* a 4-atom Rh cluster on bare TiN(100), unreacted with the surface: PBEsol (remark: the same calculation in r2SCAN+rVV10 missed its lab check) energy of the heaped or upright form less the flat-lying form -0.15 eV
* 4-atom tantalum cluster on the (111) surface of copper, non-reacted adsorption configuration: PBEsol (remark: the same calculation in r2SCAN+rVV10 missed its lab check) energy of the heaped or upright form less the flat-lying form 0.66 eV